Computed values

| compound | system | theory | remark | number of broken back bonds in the cell |
|---|---|---|---|---|
| fluorinated wurtzite ZnO(0001), with 5.6 bridging F per nm², after adsorbing 7.4 HF per nm² | 1.08 nm² cell | r2SCAN+rVV10 | a rebuilt layer, which a real surface needn't reach; the polar slab has an unscreened field | 14 |